First-principles data

initially bare TiN(100), with N replaced by 3 Cl at 2.8 per nm², recoil ejection of N from the surface, kick along the outward normal to the N atom, which has 4 N-Ti bonds to the surface and lies 2.65 Å below the highest atom, 0.71 nm² cell at 0 K, one trajectory after a recoil of 11.79 eV / r2SCAN molecular dynamics / instantaneous restoring force experienced by N at time 66.49 fs 1.07 eV/Å / instantaneous restoring force experienced by N at time 122 fs 0.29 eV/Å / instantaneous restoring force experienced by N at time 144.46 fs -0.97 eV/Å / instantaneous restoring force experienced by N at time 160.36 fs -0.25 eV/Å / instantaneous restoring force experienced by N at time 174.63 fs -0.02 eV/Å
N-modified Cu(110) (16.7 N nm⁻² added to the bare surface), recoil ejection of N from the surface, kick along the outward normal to the N atom, which has 4 N-Cu bonds to the surface and lies 0.05 Å below the highest atom, 0.72 nm² cell at 0 K, one trajectory after a recoil of 6.146 eV / r2SCAN molecular dynamics / instantaneous restoring force experienced by N at time 6.02 fs 2.90 eV/Å / instantaneous restoring force experienced by N at time 12.94 fs 3.43 eV/Å / instantaneous restoring force experienced by N at time 20.2 fs 2.98 eV/Å / instantaneous restoring force experienced by N at time 32.44 fs 1.23 eV/Å / instantaneous restoring force experienced by N at time 48.85 fs 0.60 eV/Å / instantaneous restoring force experienced by N at time 71.31 fs 0.30 eV/Å
AlN(0001), with OH on three in four of the top Al atoms and H2O on the rest, recoil ejection of N from the surface, kick along the outward normal to the N atom, which has 4 N-Al bonds to the surface and lies 2.87 Å below the highest atom, 1.00 nm² cell at 0 K, one trajectory after a recoil of 16.32 eV / r2SCAN molecular dynamics / instantaneous restoring force experienced by N at time 3.66 fs 5.03 eV/Å / instantaneous restoring force experienced by N at time 7.65 fs 7.24 eV/Å / instantaneous restoring force experienced by N at time 11.51 fs 10.55 eV/Å / instantaneous restoring force experienced by N at time 17.58 fs 3.93 eV/Å / instantaneous restoring force experienced by N at time 25.24 fs 1.54 eV/Å / instantaneous restoring force experienced by N at time 33.28 fs 1.07 eV/Å